Simulation summary

Within DFT-r2SCAN, Na3Y2ScS6 (space group C2/m) is found to have a b-axis electron effective mass of 0.57 mₑ, a conduction-band effective mass 9° off the bc-plane normal of 0.64 mₑ and an effective electron mass at 9° to the c direction of 0.92 mₑ.
Within r²SCAN+U+rVV10, Pm2MnCl8 (space group C2/m) is found to have a b-axis electron effective mass of 0.92 mₑ, an electron effective mass perpendicular to the ab plane of 2.2 mₑ and an a-axis electron effective mass of 13 mₑ.
Within r²SCAN+rVV10, CsRbNa2I4 (space group P2/m) is found to have an electron effective mass perpendicular to the ab plane of 0.32 mₑ, a b-axis electron effective mass of 0.34 mₑ and an a-axis electron effective mass of 0.34 mₑ.
Within r²SCAN+rVV10, (NO2)BiF6 (space group Cmmm) is found to have an electron effective mass along the c axis of 0.87 mₑ, a b-axis electron effective mass of 0.99 mₑ and an a-axis electron effective mass of 1.2 mₑ.
Ag4NiF6 (space group P4/mnc) was studied in r²SCAN+U, where its me* in the ab plane equals 0.48 mₑ and its electron effective mass along the c axis equals 0.45 mₑ.
Li2CeN2 (space group P-3m1) was studied in DFT-r2SCAN, where its me* in the ab plane equals 14 mₑ and its electron effective mass along the c axis equals 8.0 mₑ.
Within r²SCAN+rVV10, RbRuCl6 (space group R-3m) is found to have a me* in the ab plane of 21 mₑ and an electron effective mass along the c axis of 27 mₑ.
Within r²SCAN+rVV10, RbK3Cu2P2 (space group Pm) is found to have a b-axis electron effective mass of 0.23 mₑ, an electron effective mass me* at 8° to [10−1] of 0.73 mₑ and an electron effective mass me* at 4° to [101] of 0.79 mₑ.
Within r²SCAN+rVV10, AgB2PO6 (space group C2/c) is found to have an electron effective mass at 7° from c* of 0.72 mₑ, a b-axis electron effective mass of 0.95 mₑ and a me* (7° from [100]) of 1.3 mₑ.
PaOTeBr (space group R3m) was studied in r²SCAN+rVV10, where its me* in the ab plane equals 9.0 mₑ and its electron effective mass along the c axis equals 2.1 mₑ.
Within r²SCAN+rVV10, Rb4Pm3HoS8 (space group R-3m) is found to have a me* in the ab plane of 0.57 mₑ and an electron effective mass along the c axis of 0.77 mₑ.
YAlSe3 (space group Ama2) was studied in r²SCAN+rVV10, where its a-axis electron effective mass equals 0.26 mₑ, its electron effective mass along the c axis equals 1.4 mₑ and its b-axis electron effective mass equals 6.3 mₑ.
Li5ReO5 (space group C2/m) was studied in DFT-r2SCAN, where its effective electron mass at 8° to the c direction equals 0.79 mₑ, its conduction-band effective mass 8° off the bc-plane normal equals 1.9 mₑ and its b-axis electron effective mass equals 4.0 mₑ.
YNbNi2Sn2 (space group Pmn21) was studied in DFT-r2SCAN, where its electron effective mass along the c axis equals 0.46 mₑ, its a-axis electron effective mass equals 0.79 mₑ and its b-axis electron effective mass equals 1.6 mₑ.
Within r²SCAN+rVV10, CsRb(NH2)2 (space group Pm) is found to have a me* (16° from [100]) of 0.37 mₑ, an electron effective mass at 16° from c* of 0.41 mₑ and a b-axis electron effective mass of 0.46 mₑ.
Within r²SCAN+rVV10, EuInBr3 (space group Cmcm) is found to have an a-axis electron effective mass of 0.39 mₑ, a b-axis electron effective mass of 0.48 mₑ and an electron effective mass along the c axis of 0.58 mₑ.
Within DFT-r2SCAN, Rb3Ac2InO6 (space group C2/m) is found to have a me* (5° from [100]) of 0.37 mₑ, a b-axis electron effective mass of 0.38 mₑ and an electron effective mass at 5° from c* of 0.42 mₑ.
Within r²SCAN+rVV10, W3Se4S2 (space group P-6m2) is found to have a me* in the ab plane of 0.29 mₑ.
Within r²SCAN+rVV10, RuW2Te4 (space group P1) is found to have an electron effective mass me* at 18° to [1−11] of 0.82 mₑ, an electron effective mass me* at 23° to [10−1] of 1.5 mₑ and an electron effective mass me* at 21° to [111] of 3.0 mₑ.
Cs2WBr2Cl4 (space group I4/mmm) was studied in r²SCAN+U+rVV10, where its me* in the ab plane equals 2.0 mₑ.
Within r²SCAN+rVV10, C6H4S4 (space group P21/c) is found to have an electron effective mass at 15° from c* of 0.81 mₑ, a me* (15° from [100]) of 1.3 mₑ and a b-axis electron effective mass of 18 mₑ.
Within r²SCAN+U, Cd2MnPaO6 (space group P-1) is found to have an electron effective mass me* at 8° to [10−1] of 3.1 mₑ and an electron effective mass me* at 5° to [101] of 3.9 mₑ.
Within r²SCAN+U, Na3Sr2MoO6 (space group C2/m) is found to have an effective electron mass m*e (∥ [101]) of 3.2 mₑ, a b-axis electron effective mass of 8.2 mₑ and an electron effective mass me* at 2° to [10−1] of 13 mₑ.
SrGa2(SeO3)4 (space group P-1) was studied in DFT-r2SCAN, where its conduction-band effective mass 4° off the bc-plane normal equals 1.5 mₑ, its electron effective mass me* at 7° to [011] equals 3.3 mₑ and its effective electron mass at 30° to the b* axis equals 48 mₑ.